Calculated properties

Rb3As2Cl9 (space group Pnma)
functional: r2SCAN+rVV10
calculated Eg: 2.57 eV

CuSc4S2 (space group P63/mmc, No. 194)
functional: HSE06
calculated Eg: 0.00 eV

Ba2SrWO6 (space group R-3)
functional: HSE06
calculated Eg: 4.50 eV

Ba6Cd2In (space group Fmmm)
functional: r²SCAN
calculated Eg: 0.00 eV

CaBa2O3 (space group P-3m1, No. 164)
functional: PBE0
calculated Eg: 4.40 eV

GaSc7Mg48Li8O64 (space group I4/mmm, No. 139)
functional: HSE06
calculated Eg: 6.10 eV

copper chromium selenophosphate (space group P21/c, No. 14)
functional: HSE06
calculated Eg: 1.92 eV

Zn4Pt (space group I4/m, No. 87)
functional: r²SCAN
calculated Eg: 0.00 eV

MgCa2O3 (space group P-3m1, No. 164)
functional: QSGW
calculated Eg: 8.29 eV

Cd2Mg2Te3Se (space group C2, No. 5)
functional: DD-RSH-CAM with spin-orbit coupling
calculated Eg: 2.64 eV

bismuth dioxide (space group C2/c, No. 15)
functional: HSE06
calculated Eg: 2.35 eV
lab value: optical gap = 2.0 eV (monoclinic, powder, UV-Vis diffuse reflectance)

Al2GaAg (space group R-3m, No. 166)
functional: r²SCAN
calculated Eg: 0.00 eV

Ga2Zn3Se6 (space group R3, No. 146)
functional: r²SCAN
calculated Eg: 1.73 eV

Al7AsTe16O44 (space group P1, No. 1), start: r²SCAN
functional: GW (G0W0@r2SCAN)
calculated Eg: 4.53 eV

TaNb2O6 (space group P42/mnm)
functional: r²SCAN
calculated Eg: 0.00 eV

GaZn2Ti3 (space group Cmmm, No. 65), no spin
functional: r²SCAN
calculated Eg: 0.00 eV